DFT results

r²SCAN run on Zr2CoRu5B2 (space group P4/mbm) finished: shortest Ru–B bond length = 2.20 Å, shortest Co–Ru bond length = 2.59 Å, shortest Zr–B bond length = 2.62 Å
r2SCAN+rVV10 run on Ba3Hf2Se7 (space group Cmmm) finished: shortest Hf–Se bond length = 2.54 Å, shortest Ba–Se bond length = 3.40 Å
r²SCAN run on TaRh6Pt5 (space group Cmmm) finished: shortest Rh–Pt bond length = 2.67 Å, shortest Ta–Rh bond length = 2.71 Å, nearest-neighbour Pt–Pt distance = 2.72 Å
r2SCAN+rVV10 run on YbAgSe2 (space group P2_12_12_1) finished: shortest Ag–Se bond length = 2.66 Å, shortest Yb–Se bond length = 2.84 Å
r2SCAN+rVV10 run on C17H13NO4Ti (space group P2_1) finished: shortest H–C bond length = 1.08 Å, shortest C–O bond length = 1.23 Å, shortest N–C bond length = 1.33 Å, shortest Ti–O bond length = 2.13 Å
r²SCAN run on V2PtN (space group R-3m) finished: shortest V–N bond length = 1.98 Å, shortest V–Pt bond length = 2.74 Å
r2SCAN+rVV10 run on FrInSe (space group Cmcm) finished: shortest In–Se bond length = 2.76 Å, shortest Fr–Se bond length = 3.62 Å
r²SCAN run on Ti2Ni2Cu2InGa (space group P-4m2) finished: shortest Cu–Ga bond length = 2.54 Å, shortest Ti–Cu bond length = 2.54 Å, shortest Ti–Ni bond length = 2.54 Å, shortest Ni–In bond length = 2.67 Å
r2SCAN+U run on Na3CaMgCr3Si8O24 (space group P2) finished: shortest Si–O bond length = 1.58 Å, shortest Cr–O bond length = 1.93 Å, shortest Mg–O bond length = 2.04 Å, shortest Ca–O bond length = 2.34 Å, shortest Na–O bond length = 2.34 Å
r²SCAN run on Sc3VO (space group P4/mmm) finished: shortest Sc–O bond length = 2.09 Å, shortest Sc–V bond length = 3.10 Å
r²SCAN run on Li3Rh2Al4 (space group P-3m1) finished: shortest Li–Al bond length = 2.54 Å, nearest-neighbour Li–Li distance = 2.55 Å, shortest Rh–Al bond length = 2.56 Å
r²SCAN run on CsTlSeO3 (space group P-3m1) finished: shortest Se–O bond length = 1.70 Å, shortest Tl–O bond length = 2.79 Å, shortest Cs–O bond length = 3.27 Å
r²SCAN run on YPdAuZn (space group R3m) finished: shortest Pd–Zn bond length = 2.61 Å, shortest Au–Zn bond length = 2.71 Å, shortest Y–Pd bond length = 2.93 Å
r²SCAN run on CsZnRhF6 (space group Imma) finished: shortest Zn–F bond length = 1.96 Å, shortest Rh–F bond length = 1.98 Å, shortest Cs–F bond length = 3.12 Å
r2SCAN+rVV10 run on CsZnPuSe3 (space group Cmcm) finished: shortest Zn–Se bond length = 2.43 Å, shortest Pu–Se bond length = 2.92 Å, shortest Cs–Se bond length = 3.60 Å
r2SCAN+rVV10 run on Ba2NpCl8 (space group C2/m) finished: shortest Np–Cl bond length = 2.66 Å, shortest Ba–Cl bond length = 3.11 Å
r²SCAN run on Co3RhPt12 (space group P4/mmm) finished: shortest Co–Pt bond length = 2.72 Å, nearest-neighbour Pt–Pt distance = 2.73 Å, shortest Rh–Pt bond length = 2.74 Å
r2SCAN+rVV10 run on BiSn4Te7 (space group P-3m1) finished: shortest Sn–Te bond length = 2.96 Å, shortest Bi–Te bond length = 3.14 Å
r2SCAN+rVV10 run on RuI3Br (space group P2_1/m) finished: shortest Ru–Br bond length = 2.51 Å, shortest Ru–I bond length = 2.59 Å
r2SCAN+rVV10 run on ScIBr (space group P2_1/m) finished: shortest Sc–Br bond length = 2.76 Å, shortest Sc–I bond length = 2.91 Å
r2SCAN+rVV10 run on C20H24CdCl2N8 (space group P-1) finished: shortest N–H bond length = 1.01 Å, shortest C–H bond length = 1.08 Å, shortest C–N bond length = 1.33 Å, shortest H–Cl bond length = 2.30 Å, shortest Cd–N bond length = 2.37 Å
r²SCAN run on Sr7Ge3 (space group P63mc) finished: shortest Sr–Ge bond length = 3.14 Å
r²SCAN run on BaSrGa2Ge2 (space group P63/mmc) finished: shortest Ga–Ge bond length = 2.53 Å, shortest Sr–Ga bond length = 3.23 Å, shortest Ba–Ge bond length = 3.42 Å
r²SCAN run on Y3Pd8In (space group R3m) finished: nearest-neighbour Pd–Pd distance = 2.67 Å, shortest Pd–In bond length = 2.99 Å, shortest Y–Pd bond length = 3.02 Å